Relaxed structures from a DFT study of WCl5 adsorbed on a free monolayer of WSe2

They can include metastable forms and reference structures, such as a clean host or a free molecule. Learned potentials proposed many of the starting structures, and made any amorphous part.

A slab (Cl5Se32W17, net moment 1 μB), relaxed in r2SCAN+rVV10 with the first atom held:
54
Lattice="13.1999 0 0 -6.5999 11.4314 0 0 0 24" pbc="T T F"
Se 1.65 0.953 5
Se 4.95 0.954 5
Se 8.249 0.954 5
Se 11.55 0.954 5.001
Se 0 3.812 4.998
Se 3.301 3.812 5
Se 6.599 3.812 5
Se 9.899 3.812 4.998
Se -1.65 6.67 5
Se 1.65 6.671 5.001
Se 4.95 6.67 5.003
Se 8.249 6.671 5.001
Se -3.3 9.527 5.001
Se 0 9.527 5.001
Se 3.3 9.527 5.002
Se 6.599 9.527 5.002
W 0.001 1.908 6.664
W 3.301 1.907 6.664
W 6.599 1.907 6.664
W 9.899 1.908 6.664
W -1.65 4.765 6.663
W 1.65 4.765 6.664
W 4.95 4.764 6.666
W 8.249 4.765 6.664
W -3.3 7.622 6.665
W -0.001 7.622 6.665
W 3.299 7.623 6.667
W 6.6 7.623 6.667
W -4.95 10.479 6.665
W -1.65 10.48 6.665
W 1.65 10.479 6.665
W 4.95 10.48 6.666
Se 1.651 0.954 8.326
Se 4.95 0.954 8.329
Se 8.248 0.954 8.326
Se 11.55 0.955 8.329
Se 0 3.814 8.326
Se 3.299 3.812 8.33
Se 6.601 3.812 8.33
Se 9.9 3.814 8.326
Se -1.65 6.668 8.33
Se 1.649 6.669 8.331
Se 4.95 6.67 8.331
Se 8.251 6.669 8.331
Se -3.3 9.527 8.33
Se 0 9.527 8.33
Se 3.3 9.528 8.332
Se 6.6 9.528 8.332
Cl 0.227 1.95 11.513
Cl 9.669 1.952 11.514
Cl -1.651 4.548 11.528
W 11.549 2.494 12.599
Cl 11.547 0.423 13.62
Cl -1.652 3.507 14.583

A slab (Cl5Se32W17, net moment 1 μB), relaxed in r2SCAN+rVV10 with the first atom held:
54
Lattice="13.1999 0 0 -6.5999 11.4314 0 0 0 24" pbc="T T F"
Se 1.65 0.953 5
Se 4.949 0.953 5.001
Se 8.25 0.952 5.004
Se 11.549 0.952 5.003
Se 0 3.812 5.002
Se 3.3 3.811 5.004
Se 6.599 3.812 5.002
Se 9.9 3.81 5.002
Se -1.649 6.67 5.003
Se 1.651 6.67 5.005
Se 4.949 6.669 5.005
Se 8.249 6.67 5.002
Se -3.3 9.527 5.001
Se 0.001 9.526 5.005
Se 3.3 9.526 5.007
Se 6.598 9.526 5.004
W -0.001 1.906 6.665
W 3.299 1.904 6.668
W 6.6 1.906 6.666
W 9.9 1.906 6.668
W -1.651 4.764 6.665
W 1.649 4.764 6.668
W 4.95 4.764 6.668
W 8.251 4.765 6.665
W -3.3 7.622 6.666
W 0 7.622 6.669
W 3.3 7.621 6.671
W 6.599 7.622 6.669
W -4.95 10.479 6.666
W -1.651 10.479 6.667
W 1.649 10.479 6.67
W 4.95 10.479 6.67
Se 1.647 0.951 8.328
Se 4.952 0.951 8.328
Se 8.249 0.955 8.334
Se 11.551 0.954 8.333
Se -0.003 3.811 8.329
Se 3.3 3.812 8.331
Se 6.602 3.812 8.328
Se 9.9 3.812 8.331
Se -1.651 6.669 8.332
Se 1.649 6.668 8.335
Se 4.95 6.668 8.335
Se 8.251 6.669 8.332
Se -3.3 9.526 8.332
Se -0.002 9.527 8.334
Se 3.3 9.527 8.335
Se 6.601 9.527 8.334
Cl 3.303 0.208 11.51
Cl 1.431 2.812 11.529
Cl 5.183 2.809 11.524
W 3.308 2.249 12.608
Cl 3.309 4.301 13.667
Cl 3.308 1.204 14.576

A slab (Cl5Se32W17, net moment 1 μB), relaxed in r2SCAN+rVV10 with the first atom held:
54
Lattice="13.1999 0 0 -6.5999 11.4314 0 0 0 24" pbc="T T F"
Se 1.65 0.953 5
Se 4.952 0.953 5
Se 8.252 0.952 5.003
Se 11.55 0.952 5.003
Se 0 3.809 5.002
Se 3.301 3.81 5
Se 6.602 3.809 5.002
Se 9.901 3.809 5.004
Se -1.65 6.666 5.002
Se 1.651 6.667 4.999
Se 4.95 6.667 5
Se 8.252 6.666 5.002
Se -3.299 9.524 4.999
Se 0.001 9.526 5
Se 3.301 9.524 5.002
Se 6.6 9.526 5
W 0.001 1.904 6.667
W 3.301 1.905 6.664
W 6.601 1.904 6.667
W 9.901 1.904 6.669
W -1.649 4.762 6.668
W 1.651 4.761 6.665
W 4.951 4.761 6.665
W 8.251 4.762 6.668
W -3.299 7.62 6.666
W 0.001 7.62 6.664
W 3.301 7.618 6.667
W 6.601 7.62 6.664
W -4.948 10.479 6.663
W -1.65 10.479 6.663
W 1.65 10.478 6.666
W 4.951 10.478 6.666
Se 1.652 0.952 8.33
Se 4.95 0.952 8.33
Se 8.25 0.951 8.333
Se 11.551 0.951 8.333
Se 0.002 3.81 8.332
Se 3.301 3.809 8.33
Se 6.599 3.81 8.332
Se 9.901 3.81 8.333
Se -1.648 6.668 8.331
Se 1.648 6.665 8.326
Se 4.953 6.665 8.326
Se 8.25 6.668 8.332
Se -3.299 9.526 8.329
Se -0.002 9.526 8.326
Se 3.301 9.526 8.33
Se 6.603 9.526 8.326
Cl 3.299 5.92 11.51
Cl 1.424 8.522 11.522
Cl 5.175 8.522 11.523
W 3.299 7.962 12.605
Cl 3.299 10.016 13.66
Cl 3.295 6.921 14.576

A slab (Cl5Se32W17, net moment 1 μB), relaxed in r2SCAN+rVV10 with the first atom held:
54
Lattice="13.1999 0 0 -6.5999 11.4314 0 0 0 24" pbc="T T F"
Se 1.65 0.953 5
Se 4.951 0.953 5
Se 8.25 0.953 5.001
Se 11.55 0.953 5.002
Se 0.001 3.812 5.002
Se 3.301 3.813 5.002
Se 6.6 3.813 5.002
Se 9.9 3.812 5.002
Se -1.65 6.669 5.003
Se 1.651 6.67 5.004
Se 4.95 6.67 5.005
Se 8.25 6.67 5.004
Se -3.299 9.526 5.002
Se 0.001 9.526 5.003
Se 3.301 9.527 5.003
Se 6.599 9.527 5.002
W 0.001 1.907 6.665
W 3.301 1.907 6.664
W 6.6 1.907 6.665
W 9.9 1.907 6.666
W -1.649 4.764 6.667
W 1.651 4.764 6.668
W 4.95 4.764 6.668
W 8.25 4.764 6.668
W -3.3 7.622 6.668
W 0 7.622 6.668
W 3.3 7.623 6.669
W 6.601 7.623 6.669
W -4.95 10.478 6.665
W -1.65 10.48 6.666
W 1.651 10.479 6.666
W 4.95 10.479 6.668
Se 1.653 0.953 8.326
Se 4.95 0.954 8.33
Se 8.249 0.953 8.328
Se 11.55 0.955 8.328
Se 0 3.811 8.332
Se 3.3 3.81 8.332
Se 6.601 3.811 8.332
Se 9.9 3.812 8.331
Se -1.65 6.669 8.333
Se 1.65 6.669 8.333
Se 4.95 6.67 8.333
Se 8.25 6.67 8.333
Se -3.3 9.528 8.331
Se 0 9.528 8.332
Se 3.3 9.528 8.334
Se 6.601 9.529 8.334
Cl 0.246 1.777 11.559
Cl 9.693 1.886 11.556
Cl 4.898 10.666 11.612
W 11.552 1.304 12.652
Cl -1.582 3.388 13.643
Cl 11.549 0.32 14.65

A slab (Cl5Se32W17, net moment 1 μB), relaxed in r2SCAN+rVV10 with the first atom held:
54
Lattice="13.1999 0 0 -6.5999 11.4314 0 0 0 24" pbc="T T F"
Se 1.65 0.953 5
Se 4.951 0.953 5
Se 8.251 0.952 5.002
Se 11.55 0.952 5.001
Se 0 3.811 5.001
Se 3.3 3.811 5
Se 6.6 3.809 5
Se 9.901 3.809 5.001
Se -1.649 6.668 5
Se 1.65 6.668 5.001
Se 4.95 6.668 5
Se 8.25 6.668 4.998
Se -3.3 9.526 4.998
Se 0.001 9.526 5.001
Se 3.3 9.527 5.001
Se 6.6 9.526 5.001
W -0.001 1.906 6.665
W 3.301 1.905 6.664
W 6.6 1.905 6.666
W 9.901 1.905 6.667
W -1.65 4.763 6.665
W 1.65 4.763 6.665
W 4.95 4.762 6.664
W 8.25 4.763 6.663
W -3.299 7.621 6.663
W 0 7.621 6.665
W 3.299 7.622 6.664
W 6.601 7.62 6.664
W -4.948 10.479 6.664
W -1.65 10.479 6.663
W 1.651 10.478 6.667
W 4.95 10.479 6.665
Se 1.651 0.954 8.326
Se 4.95 0.952 8.33
Se 8.25 0.953 8.331
Se 11.551 0.952 8.331
Se 0 3.811 8.33
Se 3.301 3.81 8.329
Se 6.601 3.811 8.33
Se 9.9 3.812 8.33
Se -1.651 6.669 8.33
Se 1.65 6.668 8.33
Se 4.949 6.667 8.326
Se 8.252 6.667 8.326
Se -3.298 9.525 8.326
Se -0.001 9.526 8.33
Se 3.301 9.525 8.331
Se 6.601 9.526 8.329
Cl 6.514 7.404 11.513
Cl -3.498 7.733 11.532
Cl -4.809 10.657 11.513
W 7.922 8.76 12.601
Cl 6.127 9.795 13.618
Cl -4.401 8.258 14.586
